Computed values

(105) Pd2Pt3 surface in I4/mmm by the study of adsorption in HSE06+D4 (starting from r²SCAN's structures) → HSE06-D4 Ead of H -0.72 eV, CO adsorption energy (HSE06+D4) -2.08 eV, E_ads(H) − E_ads(CO) (HSE06+D4) 1.36 eV
(010) Nb3C2 surface in Immm by the study of adsorption in HSE06+D4 (starting from r²SCAN's structures) → HSE06-D4 Ead of H -1.25 eV, HSE06-D4 Ead of Cl -2.88 eV, hydrogen adsorption energy minus chlorine adsorption energy using HSE06 with the D4 dispersion correction 1.63 eV
(101) ZrOsSi surface in Pnma by the study of adsorption in HSE06+D4 (starting from r²SCAN's structures) → HSE06-D4 Ead of H -1.34 eV
(010) Al5Sb3Te3 surface in Pmm2, slab: large by the study of adsorption in HSE06+D4 (starting from r²SCAN+rVV10's structures) (remark: at this coverage) → HSE06-D4 Ead of H -0.57 eV